| Crystal | Space group | Case | Theory | Remark | Result |
|---|---|---|---|---|---|
| quartz (SiO$_2$) | P3$_2$21, No. 154 | hafnium–zirconium defect pair (HfSi–ZrSi) | PBE0 | - | ε(+/0) − E$_v$ 1.07 eV; ε(0/-) − E$_v$ 7.41 eV |
| La$_2$PdPtZn$_4$ | Amm2, No. 38 | (102) surface, top layer La, then La, Zn and Pt and, on the other side, top layer Zn, then PdZn | r²SCAN | - | averaged surface energy E$_{surf}$ 1.19 J/m²; mean surface stress (f$_{xx}$ + f$_{yy}$)/2 (tension positive) 1.0 N/m |
| La2O3 | P-3m1 | Fe migration by the interstitial mechanism, hexagonal, charge +3, unpaired electrons: 5 | HSE06 | The lowest form's or the saddle's largest moves, in the smaller cell and then in HSE06, add up to over 0.8 Å, so HSE06's value is less sure | (0 0 1) in-plane migration barrier 1.01 eV |
| LuAlO$_3$ | Pnma, No. 62 | (010) surface, top layer half a layer of LuO, then O, from the bulk band edges | HSE06 | - | E$_{vac}$ − E$_{VBM}$ 6.52 eV |